Within GGA-PBEsol, Lu2ScZrP4 (lutetium scandium zirconium phosphide) (space group P2/m) is found to have an elastic Debye temperature of 418.2 K.
Within PET-MAD-S 1.6 (machine-learned potential), KCsLi2S2 (potassium cesium lithium sulfide) (space group P4mm) is found to have a formation energy of -1.42 eV/atom.
Within mBEEF, TiSi3C4 (space group Amm2) (+2% biaxial strain in the (001) plane, other dimensions held) is found to have a computed band gap of 1.81 eV.
Within MACE-MPA-0 (machine-learned potential), SnGe2SSeTe (space group Cm) is found to have a shear modulus (Hill average) of 11.68 GPa, a Young's modulus (Hill average) of 29.25 GPa, a highest zone-centre vibration of the computed cell of 245.0 cm⁻¹, an energy of mixing from Ge3SSeTe and Sn3SSeTe in the Cm structure of -0.302 meV/atom, a Poisson's ratio (Hill average) of 0.252 and a longitudinal speed of sound in a polycrystal of 2.599 km/s.
Within optPBE-vdW, the Ba-Pt-Zn compound BaPt2Zn2 (space group I4/mmm) is found to have a density of states within about 0.2 eV of the Fermi level of 0.367 states/eV per atom.
Cd3Sc3As3Se2S (space group Cm) was studied in r²SCAN, where its mean electronic relative permittivity equals 6.986 and its long-wavelength refractive index (mean over directions) equals 2.643.
RuRhPtAl3 (space group Amm2) was studied in HSE12, where its density of states within about 0.2 eV of the Fermi level equals 0.138 states/eV per atom.
Within HSE06+BSE, MgZn2F6 (magnesium zinc fluoride) (space group P-31m) (at 4 GPa) is found to have a binding energy of the lowest direct exciton of 1.563 eV, an energy of the lowest bright exciton of 6.333 eV and a refractive index at 589 nm with excitons of 1.530.
Within r²SCAN, Ag3Cd2BiO6 (space group C2/m) (-2% biaxial strain in the (010) plane) (remark: without LO-TO splitting) is found to have a highest zone-center phonon frequency of 610 cm-1.
Zn3Se2Te (space group Imm2) was studied in GGA-PBEsol, where its formation energy equals -0.56 eV/atom.
Within GGA-PBEsol, Mg2VN3 (magnesium vanadium nitride) (space group C2/c) is found to have a hole mass (harmonic mean over directions) of 0.484 m_e.
Within r²SCAN, Al2TiO5 (space group Cmcm) (on the lattice of Sc2TiO5) is found to have a mean distance to the nearest neighbour of 1.955 Å and a mean distance from the Al site to its 6 nearest neighbours of 2.054 Å.
Within GGA-PBEsol, CdCl3 (cadmium chloride) (space group C2) is found to have a lowest optical phonon at the zone centre (negative if imaginary) of 26.43 cm⁻¹, a mean electronic relative permittivity of 3.012 and a long-wavelength refractive index (mean over directions) of 1.736.
Within r²SCAN, SnTaAsO6 (space group P312) (remark: doubtful) is found to have a lowest optical phonon at the zone centre (negative if imaginary) of -185.1 cm⁻¹.
Within GGA-PBEsol, Pt2P3N (space group P2_1) is found to have a formation energy of -0.45 eV/atom.
Within r²SCAN, RuCo2Ni2 (space group R-3m) (+0.8% biaxial strain in the (0001) plane) is found to have a net magnetic moment of 1.04 μB/atom.